Relaxed structures from a DFT study of the reaction N-H* + B(OMe)3 → N-B(OMe)2* + MeOH (first ligand exchange) on β-Si3N4(0001) with 6.0 NH2 and 6.0 NH per nm²

They can include metastable forms, forms that only their symmetry keeps from distorting, and reference structures, such as a clean host or a free molecule. Many lattices were held, and may come from another functional. Learned potentials proposed many of the starting structures, and made any amorphous part.

A slab (1 B, 3 C, 54 H, 69 N, 3 O and 45 Si atoms), relaxed in r2SCAN+rVV10 with the first 60 atoms held:
175
Lattice="13.1581 0 0 -6.5791 11.3953 0 0 0 25" pbc="T T F"
H 10.907 0.976 6
H 6.859 1.361 6
H 1.971 1.461 6
H 4.328 4.775 6
H 0.28 5.159 6
H 8.55 5.26 6
H -2.251 8.573 6
H 6.859 8.958 6
H 1.971 9.058 6
H 4.546 1.866 6.36
H -0.657 2.727 6.36
H 9.268 3.005 6.359
H -2.033 5.664 6.36
H 5.922 6.525 6.36
H 2.69 6.803 6.359
H 4.546 9.463 6.36
H -0.657 10.323 6.36
H -3.89 10.602 6.359
N 8.772 0 7.197
Si 10.487 0.212 7.197
Si 7.731 1.378 7.197
Si 1.52 2.207 7.197
N -0.203 2.392 7.197
N 4.609 2.426 7.197
N 8.752 2.779 7.197
N 2.193 3.798 7.197
Si 3.908 4.011 7.197
Si 1.152 5.177 7.197
Si 8.099 6.006 7.197
N -1.97 6.225 7.197
N 6.376 6.19 7.197
N 2.173 6.577 7.197
N -4.386 7.597 7.197
Si -2.672 7.809 7.197
Si 7.731 8.975 7.197
Si 1.52 9.804 7.197
N -0.203 9.989 7.197
N 4.609 10.023 7.197
N -4.406 10.375 7.197
N 4.386 0 8.649
N 10.985 1.02 8.649
N 1.97 1.372 8.649
N 6.782 1.406 8.649
Si 5.059 1.591 8.649
Si -1.152 2.42 8.649
Si 9.251 3.586 8.649
N -2.193 3.798 8.649
N 4.406 4.818 8.649
N 0.203 5.205 8.649
N 8.549 5.171 8.649
Si -1.52 5.39 8.649
Si 5.427 6.218 8.649
Si 2.672 7.384 8.649
N 4.386 7.597 8.649
N -2.173 8.617 8.649
N 1.97 8.969 8.649
N 6.782 9.003 8.649
Si 5.059 9.188 8.649
Si -1.152 10.017 8.649
Si -3.908 11.183 8.649
N 8.773 0 10.133
Si 10.494 0.2 10.102
Si 7.738 1.389 10.102
Si 1.505 2.207 10.102
N -0.219 2.391 10.094
N 4.618 2.413 10.095
N 8.759 2.792 10.094
N 2.193 3.798 10.133
Si 3.914 3.999 10.102
Si 1.159 5.189 10.101
Si 8.085 6.006 10.102
N -1.962 6.211 10.094
N 6.36 6.19 10.095
N 2.181 6.59 10.094
N -4.386 7.597 10.132
Si -2.665 7.798 10.102
Si 7.738 8.988 10.102
Si 1.505 9.804 10.102
N -0.219 9.99 10.094
N 4.618 10.01 10.095
N -4.399 10.389 10.094
N 4.386 0.001 11.645
N 10.993 1 11.557
N 1.951 1.374 11.556
N 6.795 1.419 11.556
Si 5.076 1.587 11.555
Si -1.164 2.408 11.555
Si 9.245 3.6 11.556
N 10.964 3.797 11.646
N 4.413 4.801 11.556
N 0.214 5.217 11.555
N 8.531 5.174 11.556
Si -1.506 5.384 11.555
Si 5.416 6.208 11.556
Si 2.667 7.401 11.554
N 4.386 7.598 11.65
N -2.167 8.599 11.555
N 1.949 8.972 11.555
N 6.795 9.02 11.557
Si 5.076 9.185 11.557
Si -1.163 10.006 11.555
Si -3.911 11.198 11.555
N -0.155 2.429 12.935
N 4.562 2.451 12.938
N 8.753 2.722 12.938
N -2.017 6.248 12.937
N 6.422 6.221 12.937
N 2.179 6.515 12.931
N -0.16 10.019 12.936
N 4.555 10.047 12.94
N -4.399 10.321 12.938
Si 10.474 0.228 13.021
Si 7.723 1.361 13.019
Si 1.538 2.209 13.017
Si 3.898 4.024 13.017
Si 1.145 5.158 13.015
Si 8.117 6.008 13.018
Si -2.679 7.822 13.017
Si 7.727 8.96 13.019
Si 1.533 9.804 13.021
N 2.195 3.797 13.185
N -4.383 7.596 13.181
N 2.191 11.393 13.188
H 4.139 1.817 13.618
H 9.517 2.665 13.615
H -0.487 3.123 13.607
H -2.442 5.616 13.617
H 2.938 6.464 13.611
H 6.094 6.917 13.611
H 4.108 9.411 13.603
H -3.634 10.265 13.614
H -0.498 10.699 13.618
N 10.925 1.145 14.41
N 6.718 1.291 14.424
N 2.097 1.371 14.423
N 4.344 4.928 14.425
N 0.142 5.091 14.422
N 8.674 5.174 14.426
N -2.236 8.724 14.424
N 6.72 8.885 14.415
N 2.088 8.951 14.409
H 1.801 0.41 14.535
H 11.903 1.391 14.493
H 8.376 4.216 14.549
H 5.329 5.132 14.537
H -0.531 5.836 14.546
H 1.778 7.996 14.52
H 6.014 9.598 14.535
H 6.052 2.039 14.56
H -1.254 8.929 14.552
H 10.547 0.841 15.298
H 7.212 1.068 15.278
H 2.011 1.894 15.285
H 3.941 4.572 15.283
H 0.639 4.891 15.28
H 8.599 5.703 15.285
H -2.663 8.395 15.281
H 7.185 8.685 15.291
H 2.114 9.446 15.292
H 4.149 7.823 15.62
H 6.399 11.391 16.282
C 4.497 7.872 16.654
H 5.327 7.174 16.782
O 4.993 9.179 16.949
H 8.796 0.618 16.989
B 4.153 10.213 17.208
C 12.636 0.291 17.279
H 3.68 7.602 17.328
O 2.797 10.025 17.26
H 0.923 10.822 17.313
O 11.235 0.069 17.423
H -0.348 1.358 17.42
C 1.942 11.123 17.565
H 6.62 11.12 18.027
H 1.994 11.371 18.628

A slab (1 B, 2 C, 50 H, 69 N, 2 O and 45 Si atoms), relaxed in r2SCAN+rVV10 with the first 60 atoms held:
169
Lattice="13.1581 0 0 -6.5791 11.3953 0 0 0 25" pbc="T T F"
H 10.907 0.976 6
H 6.859 1.361 6
H 1.971 1.461 6
H 4.328 4.775 6
H 0.28 5.159 6
H 8.55 5.26 6
H -2.251 8.573 6
H 6.859 8.958 6
H 1.971 9.058 6
H 4.546 1.866 6.36
H -0.657 2.727 6.36
H 9.269 3.005 6.359
H -2.033 5.664 6.36
H 5.922 6.525 6.36
H 2.689 6.803 6.359
H 4.546 9.463 6.36
H -0.657 10.323 6.36
H -3.89 10.602 6.359
N 8.772 0 7.197
Si 10.487 0.212 7.197
Si 7.731 1.379 7.197
Si 1.52 2.207 7.197
N -0.203 2.392 7.197
N 4.609 2.426 7.197
N 8.752 2.779 7.197
N 2.193 3.798 7.197
Si 3.908 4.011 7.197
Si 1.152 5.177 7.197
Si 8.099 6.006 7.197
N -1.97 6.225 7.197
N 6.376 6.191 7.197
N 2.173 6.577 7.197
N -4.386 7.597 7.197
Si -2.672 7.809 7.197
Si 7.731 8.975 7.197
Si 1.52 9.804 7.197
N -0.203 9.989 7.197
N 4.609 10.023 7.197
N -4.406 10.375 7.197
N 4.386 0 8.649
N 10.985 1.02 8.649
N 1.97 1.372 8.649
N 6.783 1.406 8.649
Si 5.059 1.591 8.649
Si -1.152 2.42 8.649
Si 9.251 3.586 8.649
N -2.193 3.799 8.649
N 4.406 4.818 8.649
N 0.203 5.205 8.649
N 8.549 5.171 8.649
Si -1.52 5.389 8.649
Si 5.427 6.218 8.649
Si 2.672 7.384 8.649
N 4.386 7.597 8.649
N -2.173 8.617 8.649
N 1.97 8.969 8.649
N 6.782 9.003 8.649
Si 5.059 9.188 8.649
Si -1.152 10.017 8.649
Si -3.908 11.183 8.649
Si 10.491 0.2 10.099
Si 7.739 1.389 10.1
Si 1.505 2.208 10.102
N -0.219 2.394 10.094
N 4.614 2.413 10.093
N 8.761 2.791 10.094
N 2.192 3.799 10.133
Si 3.913 3.998 10.1
Si 1.158 5.19 10.102
Si 8.086 6.007 10.101
N -1.961 6.212 10.095
N 6.36 6.19 10.094
N 2.183 6.59 10.095
N -4.386 7.598 10.131
Si -2.664 7.797 10.102
Si 7.739 8.988 10.101
Si 1.505 9.802 10.104
N -0.22 9.986 10.095
N 4.616 10.009 10.094
N -4.401 10.39 10.094
N 2.192 11.392 10.123
N 6.792 1.424 11.547
N 4.383 0 11.641
N 10.991 1.004 11.55
N 1.949 1.376 11.557
Si 5.077 1.585 11.551
Si -1.164 2.408 11.556
Si 9.245 3.602 11.556
N -2.193 3.798 11.648
N 4.411 4.8 11.556
N 0.217 5.225 11.559
N 8.533 5.177 11.554
Si -1.505 5.386 11.558
Si 5.418 6.204 11.555
Si 2.669 7.399 11.556
N -2.17 8.599 11.556
N 1.943 8.966 11.567
N 6.795 9.016 11.555
Si 5.076 9.185 11.554
Si -1.167 10.006 11.554
Si -3.914 11.199 11.556
N 4.388 7.597 11.652
N -0.161 2.414 12.941
N 4.569 2.446 12.935
N 8.739 2.737 12.938
N 6.423 6.218 12.937
N -2.018 6.251 12.938
N 2.198 6.513 12.948
N -0.169 10.023 12.938
N 4.563 10.058 12.932
N -4.405 10.322 12.939
Si 10.466 0.234 13.011
Si 7.715 1.37 13.016
Si 1.534 2.206 13.021
Si 3.901 4.011 13.012
Si 1.146 5.157 13.021
Si 8.119 6.007 13.018
Si -2.681 7.825 13.021
Si 7.724 8.96 13.017
Si 1.524 9.83 13.017
N 8.766 0.01 13.127
N 2.194 3.796 13.184
N -4.387 7.598 13.184
H 4.171 1.811 13.628
H 9.491 2.686 13.626
H -0.508 3.083 13.629
H -2.437 5.618 13.621
H 2.999 6.381 13.573
H 6.086 6.901 13.617
H 4.198 9.424 13.639
H -3.642 10.27 13.616
H -0.507 10.71 13.614
H 1.974 7.967 14.303
N 10.873 1.121 14.433
N 6.743 1.258 14.428
N 2.1 1.374 14.426
N 4.35 4.914 14.419
N 0.14 5.091 14.422
N 8.678 5.178 14.427
N -2.241 8.728 14.426
N 6.716 8.895 14.426
N 2.003 8.976 14.449
H 5.338 5.109 14.53
H 1.795 0.418 14.551
H 11.847 1.314 14.621
H 8.37 4.224 14.563
H -0.526 5.839 14.559
H -1.261 8.942 14.556
H 6.084 9.673 14.566
H 6.099 1.995 14.668
H 7.205 0.834 15.224
H 10.373 0.801 15.254
H 2.027 1.903 15.286
H 3.948 4.555 15.276
H 0.619 4.854 15.28
H 8.615 5.715 15.282
H -2.667 8.403 15.284
H 7.223 8.684 15.276
H 3.773 7.211 15.771
B 2.195 9.421 15.782
H 2.115 6.682 16.123
O 1.986 10.744 16.124
C 2.967 7.254 16.511
O 2.601 8.592 16.803
H 3.31 6.793 17.44
H 8.618 0.837 17.512
C 2.228 11.158 17.464
H 3.263 10.958 17.761
H 1.566 10.642 18.165

A slab (1 B, 2 C, 50 H, 69 N, 2 O and 45 Si atoms), relaxed in r2SCAN+rVV10 with the first 60 atoms held:
169
Lattice="13.1581 0 0 -6.5791 11.3953 0 0 0 25" pbc="T T F"
H 10.907 0.976 6
H 6.859 1.361 6
H 1.971 1.461 6
H 4.328 4.775 6
H 0.28 5.159 6
H 8.55 5.26 6
H -2.251 8.573 6
H 6.859 8.958 6
H 1.971 9.058 6
H 4.546 1.866 6.36
H -0.657 2.727 6.36
H 9.269 3.005 6.359
H -2.033 5.664 6.36
H 5.922 6.525 6.36
H 2.689 6.803 6.359
H 4.546 9.463 6.36
H -0.657 10.323 6.36
H -3.89 10.602 6.359
N 8.772 0 7.197
Si 10.487 0.212 7.197
Si 7.731 1.379 7.197
Si 1.52 2.207 7.197
N -0.203 2.392 7.197
N 4.609 2.426 7.197
N 8.752 2.779 7.197
N 2.193 3.798 7.197
Si 3.908 4.011 7.197
Si 1.152 5.177 7.197
Si 8.099 6.006 7.197
N -1.97 6.225 7.197
N 6.376 6.191 7.197
N 2.173 6.577 7.197
N -4.386 7.597 7.197
Si -2.672 7.809 7.197
Si 7.731 8.975 7.197
Si 1.52 9.804 7.197
N -0.203 9.989 7.197
N 4.609 10.023 7.197
N -4.406 10.375 7.197
N 4.386 0 8.649
N 10.985 1.02 8.649
N 1.97 1.372 8.649
N 6.783 1.406 8.649
Si 5.059 1.591 8.649
Si -1.152 2.42 8.649
Si 9.251 3.586 8.649
N -2.193 3.799 8.649
N 4.406 4.818 8.649
N 0.203 5.205 8.649
N 8.549 5.171 8.649
Si -1.52 5.389 8.649
Si 5.427 6.218 8.649
Si 2.672 7.384 8.649
N 4.386 7.597 8.649
N -2.173 8.617 8.649
N 1.97 8.969 8.649
N 6.782 9.003 8.649
Si 5.059 9.188 8.649
Si -1.152 10.017 8.649
Si -3.908 11.183 8.649
Si 10.491 0.2 10.099
Si 7.739 1.389 10.1
Si 1.506 2.208 10.101
N -0.218 2.394 10.094
N 4.614 2.413 10.093
N 8.761 2.791 10.094
N 2.192 3.8 10.132
Si 3.913 3.998 10.1
Si 1.158 5.19 10.102
Si 8.086 6.007 10.101
N -1.961 6.211 10.095
N 6.36 6.19 10.094
N 2.182 6.591 10.096
N -4.386 7.597 10.13
Si -2.664 7.797 10.102
Si 7.739 8.987 10.101
Si 1.505 9.802 10.105
N -0.219 9.986 10.095
N 4.616 10.009 10.095
N -4.4 10.39 10.094
N 2.192 11.392 10.122
N 10.992 1.003 11.549
N 6.793 1.424 11.547
N 4.383 0 11.642
N 1.951 1.377 11.556
Si 5.077 1.586 11.552
Si -1.162 2.407 11.556
Si 9.245 3.601 11.556
N -2.192 3.797 11.648
N 4.41 4.801 11.555
N 0.217 5.224 11.558
N 8.533 5.176 11.554
Si -1.505 5.385 11.557
Si 5.418 6.205 11.554
Si 2.668 7.399 11.557
N -2.169 8.6 11.556
N 1.944 8.967 11.567
N 6.795 9.015 11.555
Si 5.076 9.185 11.554
Si -1.166 10.006 11.554
Si -3.913 11.199 11.556
N 4.387 7.597 11.652
N -0.159 2.411 12.94
N 4.571 2.448 12.937
N 8.741 2.735 12.938
N 6.423 6.219 12.937
N -2.019 6.251 12.938
N -0.166 10.024 12.937
N 4.564 10.057 12.933
N -4.406 10.323 12.939
Si 10.469 0.235 13.011
Si 7.717 1.369 13.014
Si 1.536 2.205 13.02
Si 3.901 4.013 13.012
Si 1.144 5.156 13.02
Si 8.118 6.007 13.018
N 2.192 6.516 12.95
Si -2.681 7.824 13.02
Si 7.724 8.96 13.017
Si 1.527 9.831 13.017
N 8.769 0.01 13.123
N 2.195 3.796 13.183
N -4.387 7.597 13.184
H 4.173 1.814 13.629
H 9.497 2.679 13.624
H -0.507 3.08 13.628
H -2.44 5.617 13.619
H 2.989 6.39 13.58
H 6.087 6.904 13.615
H 4.201 9.424 13.642
H -3.645 10.273 13.619
H -0.504 10.711 13.613
H 1.933 7.971 14.32
N 10.875 1.123 14.432
N 6.746 1.255 14.428
N 2.104 1.378 14.427
N 4.348 4.922 14.418
N 0.136 5.083 14.419
N 8.677 5.176 14.425
N -2.237 8.727 14.424
N 6.717 8.894 14.425
H 5.335 5.12 14.525
H -1.256 8.943 14.544
N 1.995 8.979 14.456
H 1.793 0.426 14.564
H 11.851 1.311 14.615
H 8.374 4.22 14.554
H -0.533 5.827 14.563
H 6.083 9.67 14.567
H 6.106 1.998 14.665
H 10.387 0.775 15.25
H 7.226 0.858 15.228
H 2.042 1.916 15.282
H 3.951 4.559 15.276
H 0.609 4.829 15.276
H 8.612 5.709 15.283
H -2.648 8.391 15.286
H 7.221 8.678 15.277
B 2.182 9.429 15.789
H 3.529 7.045 15.914
O 2.091 10.771 16.109
H 1.797 6.733 16.164
C 2.688 7.206 16.597
O 2.472 8.585 16.837
H 8.872 0.872 17.472
C 2.301 11.175 17.457
H 2.909 6.733 17.555
H 3.26 10.812 17.839
H 1.508 10.8 18.11

A slab (1 B, 2 C, 50 H, 69 N, 2 O and 45 Si atoms), relaxed in r2SCAN+rVV10 with the first 60 atoms held:
169
Lattice="13.1581 0 0 -6.5791 11.3953 0 0 0 25" pbc="T T F"
H 10.907 0.976 6
H 6.859 1.361 6
H 1.971 1.461 6
H 4.328 4.775 6
H 0.28 5.159 6
H 8.55 5.26 6
H -2.251 8.573 6
H 6.859 8.958 6
H 1.971 9.058 6
H 4.546 1.866 6.36
H -0.657 2.727 6.36
H 9.269 3.005 6.359
H -2.033 5.664 6.36
H 5.922 6.525 6.36
H 2.689 6.803 6.359
H 4.546 9.463 6.36
H -0.657 10.323 6.36
H -3.89 10.602 6.359
N 8.772 0 7.197
Si 10.487 0.212 7.197
Si 7.731 1.379 7.197
Si 1.52 2.207 7.197
N -0.203 2.392 7.197
N 4.609 2.426 7.197
N 8.752 2.779 7.197
N 2.193 3.798 7.197
Si 3.908 4.011 7.197
Si 1.152 5.177 7.197
Si 8.099 6.006 7.197
N -1.97 6.225 7.197
N 6.376 6.191 7.197
N 2.173 6.577 7.197
N -4.386 7.597 7.197
Si -2.672 7.809 7.197
Si 7.731 8.975 7.197
Si 1.52 9.804 7.197
N -0.203 9.989 7.197
N 4.609 10.023 7.197
N -4.406 10.375 7.197
N 4.386 0 8.649
N 10.985 1.02 8.649
N 1.97 1.372 8.649
N 6.783 1.406 8.649
Si 5.059 1.591 8.649
Si -1.152 2.42 8.649
Si 9.251 3.586 8.649
N -2.193 3.799 8.649
N 4.406 4.818 8.649
N 0.203 5.205 8.649
N 8.549 5.171 8.649
Si -1.52 5.389 8.649
Si 5.427 6.218 8.649
Si 2.672 7.384 8.649
N 4.386 7.597 8.649
N -2.173 8.617 8.649
N 1.97 8.969 8.649
N 6.782 9.003 8.649
Si 5.059 9.188 8.649
Si -1.152 10.017 8.649
Si -3.908 11.183 8.649
Si 10.493 0.201 10.103
Si 7.739 1.39 10.102
Si 1.505 2.209 10.101
N -0.22 2.39 10.094
N 4.619 2.414 10.09
N 8.762 2.791 10.094
N 2.193 3.799 10.129
Si 3.916 3.999 10.105
Si 1.16 5.189 10.1
Si 8.084 6.005 10.102
N -1.961 6.211 10.094
N 6.359 6.189 10.096
N 2.179 6.594 10.094
N -4.385 7.595 10.132
Si -2.664 7.796 10.101
Si 7.741 8.985 10.1
Si 1.505 9.803 10.108
N -0.219 9.987 10.093
N 4.617 10.01 10.095
N -4.4 10.388 10.093
N 2.194 11.393 10.136
Si 5.077 1.584 11.547
Si 2.669 7.406 11.548
Si 5.081 9.18 11.549
Si -1.169 10.009 11.549
N 4.381 0.001 11.633
N 10.99 0.999 11.561
N 1.946 1.376 11.554
N 6.798 1.418 11.555
Si -1.162 2.407 11.556
Si 9.249 3.6 11.555
N -2.191 3.798 11.645
N 4.412 4.794 11.562
N 0.217 5.222 11.554
N 8.528 5.172 11.557
Si -1.503 5.386 11.554
Si 5.414 6.198 11.559
N 4.388 7.596 11.648
N -2.168 8.599 11.555
N 1.943 8.977 11.575
N 6.799 9.013 11.555
Si -3.915 11.202 11.552
N -0.153 2.427 12.935
N 4.558 2.443 12.92
N 8.766 2.715 12.933
N 6.424 6.228 12.941
N -2.016 6.251 12.935
N 2.191 6.503 12.923
N -0.171 10.041 12.93
N 4.567 10.05 12.928
N -4.404 10.325 12.935
Si 10.479 0.227 13.027
Si 7.719 1.368 13.024
Si 1.541 2.206 13.021
Si 3.9 4.009 13.037
Si 1.146 5.147 13.013
Si 8.12 6.008 13.019
Si -2.677 7.825 13.019
Si 7.73 8.963 13.015
Si 1.513 9.821 13.044
N 8.773 0 13.209
N 2.193 3.796 13.176
N -4.384 7.598 13.185
H 4.17 1.812 13.621
H 9.517 2.678 13.624
H -0.489 3.111 13.614
H -2.434 5.617 13.618
H 2.926 6.52 13.626
H 6.088 6.917 13.616
H -3.65 10.29 13.622
H -0.529 10.697 13.624
H 4.323 9.406 13.672
H 1.646 7.9 14.141
N 10.961 1.115 14.426
N 6.691 1.342 14.41
N 2.105 1.381 14.424
N 0.149 5.102 14.42
N 8.69 5.171 14.418
N -2.233 8.722 14.427
N 1.856 8.859 14.44
N 6.734 8.906 14.435
H 11.943 1.355 14.476
H 6.024 2.1 14.49
N 4.412 4.728 14.507
H 5.333 5.147 14.509
H 1.795 0.436 14.599
H 8.366 4.223 14.561
H -0.52 5.848 14.551
H -1.25 8.915 14.572
H 6.151 9.712 14.622
H 3.766 5.29 15.043
H 10.637 0.732 15.304
H 7.144 1.165 15.295
H 2.156 1.935 15.267
H 0.635 4.877 15.278
H 8.654 5.706 15.275
H -2.673 8.4 15.279
H 7.249 8.642 15.265
B 2.784 8.795 15.513
H 8.68 0.069 15.664
O 3.454 7.598 15.702
O 3.078 9.795 16.408
C 2.185 10.885 16.585
H 4.766 6.461 16.771
C 4.308 7.45 16.833
H 5.091 8.213 16.836
H 1.189 10.53 16.869
H 9.164 0.116 17.385
H 3.741 7.529 17.765

A slab (1 B, 2 C, 50 H, 69 N, 2 O and 45 Si atoms), relaxed in r2SCAN+rVV10 with the first 60 atoms held:
169
Lattice="13.1581 0 0 -6.5791 11.3953 0 0 0 25" pbc="T T F"
H 10.907 0.976 6
H 6.859 1.361 6
H 1.971 1.461 6
H 4.328 4.775 6
H 0.28 5.159 6
H 8.55 5.26 6
H -2.251 8.573 6
H 6.859 8.958 6
H 1.971 9.058 6
H 4.546 1.866 6.36
H -0.657 2.727 6.36
H 9.268 3.005 6.359
H -2.033 5.664 6.36
H 5.922 6.525 6.36
H 2.69 6.803 6.359
H 4.546 9.463 6.36
H -0.657 10.323 6.36
H -3.89 10.602 6.359
N 8.772 0 7.197
Si 10.487 0.212 7.197
Si 7.731 1.378 7.197
Si 1.52 2.207 7.197
N -0.203 2.392 7.197
N 4.609 2.426 7.197
N 8.752 2.779 7.197
N 2.193 3.798 7.197
Si 3.908 4.011 7.197
Si 1.152 5.177 7.197
Si 8.099 6.006 7.197
N -1.97 6.225 7.197
N 6.376 6.19 7.197
N 2.173 6.577 7.197
N -4.386 7.597 7.197
Si -2.672 7.809 7.197
Si 7.731 8.975 7.197
Si 1.52 9.804 7.197
N -0.203 9.989 7.197
N 4.609 10.023 7.197
N -4.406 10.375 7.197
N 4.386 0 8.649
N 10.985 1.02 8.649
N 1.97 1.372 8.649
N 6.782 1.406 8.649
Si 5.059 1.591 8.649
Si -1.152 2.42 8.649
Si 9.251 3.586 8.649
N -2.193 3.798 8.649
N 4.406 4.818 8.649
N 0.203 5.205 8.649
N 8.549 5.171 8.649
Si -1.52 5.39 8.649
Si 5.427 6.218 8.649
Si 2.672 7.384 8.649
N 4.386 7.597 8.649
N -2.173 8.617 8.649
N 1.97 8.969 8.649
N 6.782 9.003 8.649
Si 5.059 9.188 8.649
Si -1.152 10.017 8.649
Si -3.908 11.183 8.649
Si 10.491 0.2 10.099
Si 7.739 1.389 10.1
Si 1.505 2.208 10.102
N -0.219 2.394 10.094
N 4.613 2.413 10.093
N 8.761 2.792 10.094
N 2.192 3.799 10.133
Si 3.913 3.998 10.1
Si 1.158 5.19 10.103
Si 8.086 6.007 10.101
N -1.961 6.212 10.095
N 6.36 6.189 10.095
N 2.183 6.59 10.096
N -4.386 7.598 10.131
Si -2.665 7.797 10.102
Si 7.739 8.987 10.101
Si 1.505 9.802 10.104
N -0.22 9.986 10.095
N 4.616 10.009 10.095
N -4.401 10.39 10.094
N 2.192 11.392 10.122
N 10.991 1.004 11.55
N 6.792 1.424 11.548
N 4.383 0 11.642
N 1.95 1.377 11.557
Si 5.077 1.585 11.552
Si -1.164 2.408 11.556
Si 9.245 3.602 11.556
N -2.193 3.798 11.648
N 4.41 4.8 11.556
N 0.217 5.225 11.559
N 8.533 5.178 11.555
Si -1.505 5.386 11.558
Si 5.418 6.204 11.555
Si 2.669 7.399 11.557
N -2.17 8.599 11.557
N 1.944 8.967 11.566
N 6.795 9.015 11.555
Si 5.076 9.185 11.554
Si -1.167 10.006 11.555
Si -3.914 11.2 11.556
N 4.387 7.597 11.652
N -0.161 2.413 12.94
N 4.57 2.446 12.936
N 8.739 2.738 12.939
N 6.423 6.217 12.937
N -2.017 6.252 12.939
N 2.196 6.515 12.949
N -0.167 10.022 12.938
N 4.565 10.058 12.931
N -4.406 10.323 12.939
Si 10.468 0.234 13.011
Si 7.716 1.37 13.016
Si 1.533 2.206 13.021
Si 3.9 4.011 13.013
Si 1.145 5.157 13.021
Si 8.118 6.006 13.019
Si -2.681 7.825 13.021
Si 7.724 8.96 13.017
Si 1.526 9.831 13.016
N 8.768 0.011 13.125
N 2.194 3.796 13.184
N -4.387 7.598 13.185
H 4.173 1.812 13.63
H 9.492 2.687 13.627
H -0.511 3.078 13.63
H -2.434 5.617 13.622
H 2.995 6.386 13.576
H 6.084 6.898 13.618
H 4.207 9.425 13.642
H -3.644 10.272 13.618
H -0.506 10.707 13.615
H 1.962 7.972 14.31
N 10.876 1.118 14.435
N 6.747 1.257 14.43
N 2.097 1.376 14.428
N 4.348 4.916 14.421
N 0.141 5.09 14.423
N 8.677 5.178 14.429
N -2.241 8.726 14.427
N 6.718 8.895 14.427
H 5.336 5.105 14.536
N 2.002 8.98 14.451
H 1.791 0.42 14.556
H 11.85 1.303 14.628
H 8.369 4.226 14.57
H -0.522 5.838 14.569
H -1.261 8.937 14.562
H 6.092 9.676 14.576
H 6.105 1.996 14.672
H 7.215 0.839 15.226
H 10.372 0.793 15.252
H 2.025 1.907 15.286
H 3.943 4.555 15.276
H 0.617 4.837 15.278
H 8.627 5.718 15.283
H -2.674 8.406 15.283
H 7.223 8.67 15.275
H 3.701 7.148 15.836
B 2.195 9.429 15.782
H 2.001 6.712 16.118
O 2.03 10.761 16.116
C 2.867 7.238 16.541
O 2.563 8.595 16.813
H 8.658 0.849 17.509
H 3.141 6.763 17.485
C 2.263 11.168 17.459
H 3.293 10.962 17.765
H 1.591 10.654 18.153
